At the HSE06 level, Bi vacancy in Hf2RuPdBi2 (I-42d) (remark: further charges may be stable) shows a (0/+) defect level above the top of the valence band of 0.45 eV and a (0/+) defect level below the bottom of the conduction band of 0.10 eV.
According to r²SCAN+rVV10, rhombohedral LaAuSbS (R-3m, no. 166) has an unsigned quadrupole coupling constant (QCC) of Au of 260 MHz and a maximum gold nuclear quadrupole resonance (NQR) frequency of 130 MHz.
At the r2SCAN level, tetragonal Pd4Cu (I4/mmm, no. 139) shows a spin wave stiffness D of 525 meV Å² and an exchange stiffness A of 3.2 pJ/m.
At the r²SCAN+rVV10 with HSE06 band edges level, a Mn-on-Ga substitution in hexagonal K6Na3GaSb4 (P63/mmc, no. 194) (in the growth that favours it most) shows a midgap formation energy of 0.43 eV.
According to r2SCAN, monoclinic Y4AuSe2S (P2/m, no. 10) has a main component Vzz of the EFG tensor at Au of 27.2 ×10²¹ V/m², an asymmetry parameter of the electric field gradient at Au of 0.75, an unsigned quadrupole coupling constant (QCC) of Au of 360 MHz and a maximum gold nuclear quadrupole resonance (NQR) frequency of 196 MHz.
According to r²SCAN+rVV10 shifted to the HSE06 gap, monoclinic Li3La2NpSe6 (C2/m, no. 12) has a n(589 nm) at 25° from the a axis of 2.98 and a refractive index n at 25° from [010] (λ = 589 nm) of 3.01.
At the r2SCAN level, hexagonal Sr5In3 (P63/mcm, no. 193) shows a main component Vzz of the EFG tensor at In of -18.6 ×10²¹ V/m², an asymmetry parameter of the electric field gradient at In of 0.46, an unsigned quadrupole coupling constant (QCC) of In of 348 MHz and a maximum indium nuclear quadrupole resonance (NQR) frequency of 56.9 MHz.
According to r2SCAN, Nb3CuC (Cmcm) has an E_hull of 70 meV atom⁻¹.
According to r²SCAN+rVV10, DyPaSe4 (C2/m) (remark: 4f levels left out) has a SOC-corrected formation energy of -1.775 eV atom⁻¹.
At the r2SCAN level, monoclinic CsV4S8 (C2, no. 5) shows a cell volume per atom of 26 A^3/atom.
According to r2SCAN, VCr (Imma) has an elastic tensor component C66 of 33.9 GPa.
At the r²SCAN+rVV10 level, NiAs(10-10)/Pd16S7(110) (remark: the work of separation and contact potential missed their lab checks) shows a contact potential difference Φ(NiAs) − Φ(Pd16S7) of 0.02 eV.